Calculations on a single N-for-O substitution in amorphous-phase InGaZnO$_{4}$ (relative to half a molecule each of N$_{2}$ and O$_{2}$, electron chemical potential at the CBM, O site originally bonded to In at 2.05, 2.06 and 2.12 Å) with HSE (remark: a learned potential made the glass; not checked against measurements, and a related check on crystals missed; one site in one model) yield a formation energy in charge state -1 of 4.02 eV.

With rev-vdW-DF2, we obtain for AlF$_{2}$ adsorbed on the Mo(321) surface (remark: this method missed its lab check) a formation energy, ΔE$_{form}$, using solid Al, HF gas and H$_{2}$ gas as references of -4.62 eV.